Simulation summary

Crystal, Space group, Method, Cell length a [Å], b-axis length [Å], c-axis lattice parameter [Å], Crystallographic density Dx [g/cm3], Average nearest-neighbour interatomic distance [Å], Shortest O nearest-neighbour distance [Å], measured
selenium dioxide (SeO2), "P2_12_12_1, No. 19", HSE06+D3, 4.328, 5.225, 8.029, 4.059, 1.669, 1.615, "SeO2 (selenolite, tetragonal, P42/mbc): density 4.161 g/cm³ (299 K, X-ray diffraction)"